1. negatively charged NV center in diamond with back-site silicon at a strain of (+1.8%, +1.8%, 0%): VASP (PBE) D value 2410 MHz, transverse ZFS E 91.6 MHz, isotropic hyperfine coupling of ¹³C at C1 91.4 MHz, anisotropic component b of the hyperfine interaction with ¹³C at C1 24.0 MHz